DFT results

Compound & Case & Method & Remark & HOMO level of the slab's upper half relative to vacuum [eV] & Lowest empty level of the top half of the slab, measured from vacuum [eV] \\
\hline
hydroxylated rutile SnO2(110), with 4.7 terminal OH and 4.7 bridging OH per nm², after adsorbing 6.2 HCl per nm² & in-plane supercell area: 1.29 nm2 & HSE06//r²SCAN+rVV10 & sensitive to the slab's thickness & -8.43 & -6.17 \\
amorphous HfO₂ with 7.5 HF nm⁻² adsorbed on the clean surface & in-plane supercell area: 1.20 nm2 & HSE06//r²SCAN+rVV10 & a rebuilt layer, which a real surface needn't reach; one patch of a glass that a learned potential made & -8.22 & -2.62 \\
surface of amorphous Al₂O₃, initially clean, on which O atoms at an areal density of 0.9 nm⁻² have each been replaced with 2 Cl & in-plane supercell area: 1.11 nm2 & r²SCAN+rVV10 & a rebuilt layer, which a real surface needn't reach; one patch of a glass that a learned potential made & -7.89 & -3.45 \\
hydroxylated β-Ga2O3(010), with 5.8 terminal OH and 5.8 bridging OH per nm² & in-plane supercell area: 1.37 nm2 & r²SCAN+rVV10 & - & -6.92 & -3.46 \\
initially bare MgO(100), after adsorbing 8.5 HBr per nm² & 1.41 nm² cell & HSE06//r²SCAN+rVV10 & a rebuilt layer, which a real surface needn't reach & -8.34 & -2.59 \\
α-cristobalite SiO₂(101) slab with 2.5 HF nm⁻² adsorbed on its F-covered face (initially 4.9 F nm⁻²) & in-plane supercell area: 1.63 nm2 & HSE06//r²SCAN+rVV10 & a rebuilt layer, which a real surface needn't reach & -10.24 & -2.09 \\
restructured a-Si₃N₄ with NH₂ and NH groups after substituting Cl for 3.4 NH₂ groups per nm² & in-plane supercell area: 1.16 nm2 & HSE06//r²SCAN+rVV10 & a rebuilt layer, which a real surface needn't reach; one patch of a glass that a learned potential made & -6.99 & -1.67 \\
bare (010) surface of α-MoO₃ & in-plane supercell area: 1.29 nm2 & r²SCAN+rVV10 & the slab may be too thin & -8.90 & -6.58 \\
previously adsorbate-free (110) face of InP loaded with 6.1 HF per square nanometer & in-plane supercell area: 1.47 nm2 & r²SCAN+rVV10 & this method missed its lab check on level shifts & -5.88 & -4.37 \\
previously adsorbate-free (101̄0) face of AlN loaded with 3.2 HBr per square nanometer & in-plane supercell area: 0.93 nm2 & r²SCAN+rVV10 & - & -6.72 & -3.13 \\
hydroxylated m-ZrO₂(1̄11) (4.5 bridging OH nm⁻²) after exchange of 3.0 OH nm⁻² for F & in-plane supercell area: 1.33 nm2 & r²SCAN+rVV10 & - & -7.00 & -2.52 \\
reconstructed, F-bearing fluorinated wurtzite ZnO(101̄0) surface with 1.5 HF/nm² adsorbed & in-plane supercell area: 1.34 nm2 & r²SCAN+rVV10 & a rebuilt layer, which a real surface needn't reach & -7.39 & -5.45 \\
Si0.5Ge0.5(100), with OH on each dimer's Si and H on its Ge, on alternate sides of the row, after replacing 1.6 OH per nm² by Cl & in-plane supercell area: 1.23 nm2 & r²SCAN+rVV10 & one random arrangement of the alloy; this method missed its lab check on level shifts & -5.11 & -3.75 \\
structurally rearranged OH-functionalized amorphous InGaZnO₄ that has adsorbed 1.7 HCl molecules per square nanometer & in-plane supercell area: 1.16 nm2 & HSE06//r²SCAN+rVV10 & a rebuilt layer, which a real surface needn't reach; one patch of a glass that a learned potential made & -7.83 & -4.33 \\
hydroxyl-covered (111) facet of bixbyite-structured In₂O₃ carrying 3.4 bridged OH groups per square nanometer, after taking up 2.3 HCl per square nanometer & in-plane supercell area: 1.78 nm2 & r²SCAN+rVV10 & a rebuilt layer, which a real surface needn't reach & -6.84 & -4.91 \\
initially clean rutile TiO₂(110) with 5.2 adsorbed HCl molecules per nm² & in-plane supercell area: 1.15 nm2 & HSE06//r²SCAN+rVV10 & a rebuilt layer, which a real surface needn't reach; sensitive to the slab's thickness & -8.18 & -5.12 \\
Si(110), with one H on each top Si atom, after adsorbing 2.4 HF per nm² & 1.25 nm² cell & r²SCAN+rVV10 & a rebuilt layer, which a real surface needn't reach; this method missed its lab check on level shifts & -5.33 & -4.02 \\
HF/Y₂O₃(111) (bixbyite phase, coverage 9.3 nm⁻², clean starting surface) & in-plane supercell area: 1.94 nm2 & r²SCAN+rVV10 & a rebuilt layer, which a real surface needn't reach & -6.36 & -1.23 \\
GaN(0001), with OH on three in four of the top Ga atoms and H2O on the rest, after adsorbing 1.9 HF per nm² & 1.05 nm² cell & r²SCAN+rVV10 & the polar slab has an unscreened field; the starting surface has a lower form & -7.03 & -3.53 \\